Computed values

(2×2)-O_hcp/Ru(0001) at θ_O = 0.25, surface Ru atom (bonded to 9 Ru, and to C of the adsorbate; 1.2 Å below the adsorbate-free surface's top heavy atom) beside reacted ZnMe2 (split into CH3Zn (on Ru) and CH3 (on Ru)), adsorbate coverage of 0.99 per nm²; RPBE ΔSCF on r2SCAN+rVV10 geometries (remark: its lab check passed, but had no case like this; other products may be lower); E_B(Ru 3d5/2) (E_F = 0, calibrated to one experimental line): 279.64 eV; ΔE_B(Ru 3d5/2) relative to the substrate line: -0.36 eV
amorphous In-Zn oxide (In:Zn = 1:2), O atom (bonded to 2 In and 2 Zn; 2.58 Å from the defect) at interstitial H (charge -1; as H on metal; nearest metals Zn at 1.7 Å, Zn at 2.0 Å, In at 2.0 Å, In at 2.8 Å and Zn at 3.3 Å); r2SCAN meta-GGA (remark: such values missed their lab check; a learned potential made the glass; it may ionize in a larger cell; usually not the lowest form at this charge); ¹⁷O C_Q: -1.65 MHz; asymmetry parameter η of the electric field gradient tensor: 0.60
alpha-Al2O3 (R-3c), C on Al's site next to Zr on Al's site, charge -1, spin 1/2, about C1 symmetry; r2SCAN on HSE06 geometries (remark: this charge is never the stable one); sum of Al atomic spin populations: 0.02 electrons; sum of C atomic spin populations: 0.68 electrons; sum of O atomic spin populations: 0.21 electrons; sum of Zr atomic spin populations: 0.09 electrons
anatase (titanium dioxide), Ti-site Zn, μ_tot(q = +1) = 1 μB, μ_tot(q = 0) = 0 μB; HISS (remark: the same atoms are lower as another defect; the host also self-traps holes; such barriers missed their lab check, and real ones can be far lower); classical hole-capture energy barrier from the crossing of the configuration-coordinate curves, initial charge 0: 0.00 eV; ΔE_b for h⁺ capture (Marcus), initial charge state 0: 0.00 eV
HCO on (CH3)3CN/Mo(321) at a precoverage of 3.0 (CH3)3CN/nm², cell cross-section 1.67 nm^2; rev-vdW-DF2 (remark: this method missed its lab check on clean surfaces; the layer has a lower arrangement that the search missed; the search may have missed a lower arrangement of the layer; the clean surface's cell may differ in width); E_ads − E_ads(clean surface), positive if weaker: 0.18 eV
H-terminated Ge(111) (one H per surface Ge atom), etch step (*Ge)2GeH2 + H(g) → (*Ge)GeH3 + *Ge• (H• breaking the Ge-Ge back bond; once the site has reacted with 1 H2), supercell cross-section 1.25 nm²; r2SCAN+rVV10 (remark: not checked against measurements; includes the relief of any strain from the step before); energy of reaction (infinitely separated reactants to product): -1.33 eV
amorphous HfO2 with 6.7 OH per nm², Zr atom (in Cl3Zr; bonded to 3 Cl, and to 2 O of the surface) of the adsorbed product of the step O-H* + ZrCl4 → O-ZrCl3* + HCl, coverage 0.84 per nm²; PBEsol ΔSCF on r2SCAN+rVV10 geometries (remark: its lab check passed, but had no case like this; one small patch, and a learned potential made the glass; its calibration, in a metal, may not carry over; the product may have lower forms; less sure for a transition metal in a compound); Zr 3d5/2 BE (vs. E_vac of the adsorbate-free surface, one-point calibration to experiment): 186.04 eV
adsorbed Ta monomer on Cu(111) stretched biaxially by 3%; r2SCAN+rVV10 (remark: this method missed its lab check on metal adatoms); adatom binding energy relative to the free atom (negative = bound): -4.112 eV